Computed values

Formula  Case  Theory  Mean Bader charge before the modification (surface Si bonded to 1 F of the added atoms) [e]  Mean Bader charge after the modification (surface Si bonded to 1 F of the added atoms) [e]  Mean length of the intact back bonds to O before the modification (surface Si bonded to 1 F of the added atoms) [Å]  Mean length of the intact back bonds to O after the modification (surface Si bonded to 1 F of the added atoms) [Å]
α-quartz SiO2(0001) with 9.7 F per nm², after replacing 1.4 O per nm² by 2 F each  1.44 nm² cell  r²SCAN+rVV10  3.37  3.38  1.610  1.602